First-principles data

Within DFT (PBEsol), Ba4Na4SeS3F4 (space group I4mm, No. 107) is found to have a ΔE_mix vs. P4/nmm BaNaSeF and P4/nmm BaNaSF of 2.301 meV/atom and a m_h* (harmonic average over directions) of 1.053 m₀.